r²SCAN predicts that Nb_Ag at the ISF on the (111) plane in silver in Fm3̄m has a Q_Bader(Nb), site nearest the fault plane of 1.08 e, a nearest-neighbor distance of Nb on the site nearest the fault plane of 2.909 Å, a net atomic charge of Nb from Bader analysis, far from the fault of 1.08 e, a nearest-neighbor distance of Nb far from the fault of 2.908 Å and a relaxation volume at a bulk-like site far from the fault plane of 1.7 Å^3. r²SCAN predicts that vacancy-mediated Nb diffusion in Ti₂AlN (titanium aluminum nitride) in P6₃/mmc (on the Al sublattice, in a pair with one Al vacancy) has a Bader charge of Nb in the lowest-energy configuration of -0.83 e, a Nb magnetic moment in the lowest-energy configuration of 0.01 Bohr magnetons, a ground-state relaxation volume of 2.6 Å^3, a shortest Nb-Ti distance in the lowest-energy state of 2.83 Å and a shortest Nb-Al distance in the lowest-energy state of 2.95 Å.